We ran optB88-vdW on the (110) SrHfPd$_2$ surface in P4/mmm, no. 123 (9.6 Å film) (remark: doubtful: it includes the strain energy of another functional's geometry) and found that its surface energy per unit area is 1.1 J m-2.

When a thin (100)-oriented layer of CrB (about 9 Å thick, with W for the outermost Cr) is calculated with DFT (PBEsol), the average nearest-neighbour interatomic distance is 1.953 Å, the thickness excluding van der Waals radii is 7.409 Å and the nearest-neighbor distance between a substituted site and the rest of the film is 2.194 Å.

We ran r2SCAN meta-GGA on Cu substituting for Co (next to 6 Co, 2 Ge and 3 Si) in Co7Ge3Si in P3m1 (1 in 21) (remark: doubtful) and found that its total spin moment m$_s$ of the cell is 17.86 Bohr magnetons.

When a substitutional Ca impurity at the Lu site ($\mathrm{Ca_{Lu}}$) in monoclinic fergusonite LuNbO$_4$ (1 in 4) is calculated with r2SCAN+D3(BJ), the total spin moment m$_s$ of the cell is 0.971 Bohr magnetons and the highest spin magnetic moment among all atomic sites is 0.074 Bohr magnetons.

When full-Heusler VCo$_2$Ga is calculated with PBEsol+SOC, the density of states within about 0.4 eV of the Fermi energy is 0.717 states/eV per atom, the highest spin magnetic moment among all atomic sites is 0.914 Bohr magnetons and the magnitude of the largest atomic orbital magnetic moment is 0.022 Bohr magnetons.

We ran r2SCAN meta-GGA on Cu4Zn2SnGeSeS3Te4 in Cm and found that its mass density is 5.505 g/cm3, its average nearest-neighbour interatomic distance is 2.400 Å, its unit-cell edge length a is 11.48 Å, its cell length b is 8.215 Å, its unit-cell parameter c is 8.069 Å and its ∠(a, c) of the conventional cell is 90.05 °.

When Sc2TiB6 in P6/mmm is calculated with DFT (PBEsol), the bulk modulus is 220 GPa.

When Ta$_5$Au in Cmmm, no. 65 is calculated with HSE06 hybrid DFT, the formation enthalpy is 0.0 eV/atom.